Computed values

GFN1-xTB (tight binding) predicts that hexagonal MoWS4 [P-6m2, hexagonal] (+2% biaxial strain in the (0001) plane, other dimensions held) (remark: doubtful: it relaxed to a cell whose proportions differ from the given one's by over 8%) has a calculated Eg (direct) of 0.892 eV. Experimentally, unstrained Mo0.5W0.5S2 (alloy, P63/mmc) has a smallest direct gap of 1.86 eV (300 K, A exciton transition energy, exciton binding not added). PBE0 predicts that tetragonal HfZrO4 [I-4m2, tetragonal] (on the lattice of ZrTiO4) has a calculated Eg (direct) of 6.922 eV. SCAN predicts that pyrochlore lead pyrotantalate [Fd-3m, cubic] has a calculated Eg (direct) of 1.865 eV. HSE06@PBE predicts that beta-tin(II) fluoride has a calculated Eg (direct) of 4.875 eV.